First-principles data

TcOs in P6̄m2, #187 by r²SCAN => G 230 GPa, elastic modulus 574 GPa
CoCrO₃ in R3c, #161, transition: Curie by r²SCAN disordered spins, mean field => Curie temperature TC in the mean-field approximation from the spin-disordered state 184 K